r2SCAN+SOC run on NiIr3 (P-6m2) finished: N(E) within ~0.4 eV of EF = 1.280 states/eV per atom
HSE run on LuCsTe2 (R-3m), (11-20) face, 6.6 Å film finished: mean nearest-neighbour distance = 3.162 Å, slab thickness between the outermost nuclei = 5.677 Å, minimum atomic pair distance r_min = 2.870 Å
OFR2 run on TaYGe (P4/nmm) finished: N(E) within ~0.4 eV of EF = 0.727 states/eV per atom
HSEsol run on AlInAg6 (P4/mmm) finished: N(E) within ~0.4 eV of EF = 0.270 states/eV per atom
HSE run on PtGeS2Se (C2/m), P substituting for S (2-fold site), 12.5% P finished: theoretical gap between the highest occupied and lowest unoccupied levels = 0.950 eV, total magnetization of the cell = 1 μB, maximum local spin moment = 0.469 μB
GGA-PBEsol run on Ba4GeBr4 (C2/m) (remark: doubtful: the gap is so narrow that the bands may be inverted) finished: CBM effective mass = 0.47 m_0
PET-OMat-S (machine-learned potential) run on NiUSr2O6 (Fm-3m) finished: Hill shear modulus = 49.68 GPa, Hill Young's modulus EH = 130.6 GPa, elastic constant C11 = 192.9 GPa, elastic constant C12 = 79.03 GPa, elastic constant C44 = 45.37 GPa, maximum zone-centre phonon frequency ω_max of the modelled cell = 761.7 cm^-1
TPSS run on anti-CdCl2-type Cs2O, (11-20) face, 12.4 Å film finished: ionization potential (IP) = 2.02 eV
AM05 run on NiLaSi2 (R-3m), (11-20) face, 5.9 Å film (remark: doubtful) finished: N(E) within ~0.2 eV of EF = 0.531 states/eV per atom
optB88-vdW run on ZnLaC (C2/m), Ni_Zn center, 1 in 8 finished: N(E) within ~0.4 eV of EF = 0.705 states/eV per atom
DFT-LDA run on IrHfCa (P4/nmm), Nb_Hf center, 1 in 8 (remark: doubtful: it includes the strain energy of another functional's geometry) finished: energy of substitution = 0.87 eV
OFR2 run on Al7Pd2Hf3 (C2/m), neutral V_Hf center (20-fold site), 36-atom cell finished: N(E) within ~0.4 eV of EF = 0.382 states/eV per atom